Simulation summary

| Formula | Symmetry | Case | Theory | Remark | Result |
|---|---|---|---|---|---|
| strontium hydride iodide (SrHI) | - | S on the I site in a sheet, 1 in 8 | r2SCAN | doubtful | EA 5.87 eV |
| Ge2 Pd1 Pt3 | Pmc2_1, orthorhombic | neutral Pt vacancy (site 1 of 3), 24-atom cell, from the pure elements | r2SCAN | - | defect formation enthalpy ΔHf 0.74 eV |
| YSeF | P4/nmm | - | HSE06 | - | enthalpy of formation -3.10 eV per atom |
| pyrite iridium dioxide | - | Co on the Ir site, 1 in 16 | PBEsol | - | ΔE_sub -0.49 eV |
| Al2 As1 In3 Sb4 | C2, monoclinic | P on the Sb site (site 3 of 4), 1 in 12 | HSE06 | - | ΔE_sub -0.40 eV |
| MgS | F-43m | neutral S interstitial, 54-atom cell, Mg-rich | r²SCAN+D3(BJ) | doubtful: it includes the strain energy of another functional's geometry | defect formation enthalpy ΔHf 4.86 eV |
| ordered Ba0.5Sr0.125Ca0.375 | P4/mmm, tetragonal | - | PBEsol | - | density of states within about 0.4 eV of the Fermi energy 1.522 states/eV per atom |
| Al1 S8 V4 | F-43m, cubic | O on the S site (3-fold site), 12.5% O | PBEsol | - | density of states within about 0.4 eV of the Fermi energy 0.537 states/eV per atom; spin polarization around the Fermi energy 10.26 %; total magnetization of the cell 0.976 μB; maximum local spin moment 0.270 μB |